baddeleyite-type HfO2, Sc replacing Hf paired with a missing O atom | HSE | net magnetic moment of the defect with charge +2 1 μ_B | net magnetic moment of the defect with charge +1 0 μ_B | net magnetic moment of the defect with charge 0 1 μ_B | net magnetic moment of the defect with charge -1 0 μ_B | net magnetic moment of the defect with charge -2 1 μ_B